Calculated properties

Crystal, Symmetry, Case, Method, V/N [Å^3/atom]
ordered Sc0.25Al0.75N, R3m, +0.75% isotropic strain within the (0001) plane, PBEsol, 11.5
AgInCl4, I-4, under an applied pressure of 3 GPa, HSE06, 26.2